calcium iridium silicide Ca3Ir2Si3 [#62] by DFT-r2SCAN → calculated band gap in the presence of spin-orbit coupling 0.00 eV